Calculated properties

Compound, Case, Theory, Remark, NQCC C_Q for ¹⁷O [MHz]
low-density amorphous structure of InGaZnO₄ at 4.75 grams per cubic centimetre, "O atom (bonded to 2 In and 1 Ga; 3.67 Å from the defect) at interstitial H (charge -1; as a hydroxyl; nearest metals In at 2.6 Å, Zn at 2.7 Å, In at 2.7 Å, Ga at 3.0 Å and Ga at 3.1 Å)", LAK on r2SCAN geometries, "such values missed their lab check; a learned potential made the glass; metals trap two of the electrons, and in HSE06 such forms are almost never as stable as charge +1", 4.50
amorphous Ga-Zn oxide (Ga:Zn = 1:5), "O atom (bonded to 4 Zn; 3.58 Å from the defect) at an O vacancy holding two H (charge 0; as two H on metals; the missing O was bonded to 4 Zn; nearest metals Zn at 1.7 Å, Zn at 1.8 Å, Zn at 2.8 Å, Zn at 2.9 Å and Zn at 3.7 Å)", LAK on r2SCAN geometries, such values missed their lab check; a learned potential made the glass, 1.52
"amorphous multicomponent oxide with In, Ga and Zn cations in a mole ratio of 1:3:2", "O atom (bonded to 1 In and 2 Ga; 2.48 Å from the defect) at an O vacancy (charge +2; the missing O was bonded to 1 In, 1 Ga and 1 Zn; nearest metals In at 2.4 Å, Zn at 2.4 Å, Ga at 3.2 Å, Ga at 3.3 Å and In at 3.4 Å)", HSE06 on r2SCAN geometries, such values missed their lab check; a learned potential made the glass; includes a lasting rearrangement of the glass, 6.88
amorphous In-Ga-Zn oxide (In:Ga:Zn = 2:1:1), "O atom (bonded to 2 In and 1 Zn; to 2 In, 1 Ga and 1 Zn without the defect; 3.56 Å from the defect) at interstitial H (charge -1; as a hydroxyl; nearest metals Zn at 2.1 Å, Zn at 2.3 Å, Ga at 2.3 Å, In at 2.7 Å and In at 3.0 Å)", LAK on r2SCAN geometries, "such values missed their lab check; a learned potential made the glass; it may ionize in a larger cell; metals trap two of the electrons, and in HSE06 such forms are almost never as stable as charge +1", 3.71